| compound | symmetry | system | theory | remark | electron affinity [eV] |
|---|---|---|---|---|---|
| Rb2HOBr(010) | P21/m, no. 11 | 11.0 Å thick film | r2SCAN+rVV10 | - | 1.07 |
| IrSF | - | sheet | HSE | doubtful | 3.56 |